## Ni3InSn2 [P6/mmm]
MACE-MPA-0 (machine-learned potential) results
Hill shear modulus: 53.67 GPa
isotropic Young's modulus in the Voigt–Reuss–Hill (VRH) scheme: 137.1 GPa
single-crystal elastic constant C11: 169.1 GPa
single-crystal elastic constant C12: 71.98 GPa
single-crystal elastic constant C13: 57.37 GPa
single-crystal elastic constant C33: 213.5 GPa

## LuAsO3 [R3m, #160]
r²SCAN results
Hill shear modulus: 25.62 GPa
isotropic Young's modulus in the Voigt–Reuss–Hill (VRH) scheme: 69.68 GPa
Voigt-Reuss-Hill Poisson ratio ν_VRH: 0.360
longitudinal acoustic velocity (polycrystalline average): 4.412 km/s
polycrystalline shear wave velocity: 2.065 km/s
θ_D from elastic constants: 272.1 K

## CrPt4 [P-1, #2]
MACE-MPA-0 (machine-learned potential) results
Hill shear modulus: 84.19 GPa
isotropic Young's modulus in the Voigt–Reuss–Hill (VRH) scheme: 224.9 GPa
Voigt-Reuss-Hill Poisson ratio ν_VRH: 0.336
longitudinal acoustic velocity (polycrystalline average): 4.319 km/s
polycrystalline shear wave velocity: 2.148 km/s
θ_D from elastic constants: 290.0 K

## Sc10CoRu [P-1, #2]
MACE-MPA-0 (machine-learned potential) results
Hill shear modulus: 27.90 GPa
isotropic Young's modulus in the Voigt–Reuss–Hill (VRH) scheme: 71.92 GPa
Voigt-Reuss-Hill Poisson ratio ν_VRH: 0.289
longitudinal acoustic velocity (polycrystalline average): 4.944 km/s
polycrystalline shear wave velocity: 2.694 km/s
θ_D from elastic constants: 319.5 K

## MgB2O4 [I4/m, #87]
r²SCAN results
Hill shear modulus: 64.43 GPa
isotropic Young's modulus in the Voigt–Reuss–Hill (VRH) scheme: 146.3 GPa
single-crystal elastic constant C11: 153.2 GPa
single-crystal elastic constant C12: -41.31 GPa
single-crystal elastic constant C13: 11.72 GPa

## TiB [Pnma, #62]
PET-MAD-S 1.6 (machine-learned potential) results
Hill shear modulus: 155.4 GPa
isotropic Young's modulus in the Voigt–Reuss–Hill (VRH) scheme: 356.0 GPa
Voigt-Reuss-Hill Poisson ratio ν_VRH: 0.145
longitudinal acoustic velocity (polycrystalline average): 9.044 km/s
polycrystalline shear wave velocity: 5.825 km/s
θ_D from elastic constants: 865.7 K
expt.: Young's modulus 371 GPa, Debye temperature 662 K (calorimetric, traces of TiB2, low-temperature specific heat)

## WIr5 [Amm2]
PET-MAD-S 1.6 (machine-learned potential) results
Hill shear modulus: 154.1 GPa
isotropic Young's modulus in the Voigt–Reuss–Hill (VRH) scheme: 389.3 GPa
Voigt-Reuss-Hill Poisson ratio ν_VRH: 0.263
longitudinal acoustic velocity (polycrystalline average): 4.692 km/s
polycrystalline shear wave velocity: 2.660 km/s
θ_D from elastic constants: 360.7 K

## CoPtNi2Al4 [P4mm, #99]
SevenNet-0 (machine-learned potential) results
Hill shear modulus: 28.81 GPa
isotropic Young's modulus in the Voigt–Reuss–Hill (VRH) scheme: 81.76 GPa
single-crystal elastic constant C11: 181.2 GPa
single-crystal elastic constant C12: 158.6 GPa
single-crystal elastic constant C13: 160.1 GPa
single-crystal elastic constant C33: 202.3 GPa